Crystal & System & Method & Bader charge of O (ground state) [e] & Bader charge of O (with the core hole, counting its charge) [e] & Adsorbate's gain of Bader electrons with the core hole (which overstates the charge transfer) & Range of the initial-state O 1s shifts over the like atoms (highest less lowest) [eV] \\
\hline
hydroxylated monoclinic HfO2(-111), with 2.3 terminal OH, 2.3 bridging OH and 2.3 H2O per nm² & O atom (bonded to C; accepting an H bond from O; one of 5 alike) of intact adsorbed Mo(CO)6, coverage 0.76 per nm² & r²SCAN on r²SCAN+rVV10 geometries & -1.15 & -0.69 & 0.06 & 0.10 \\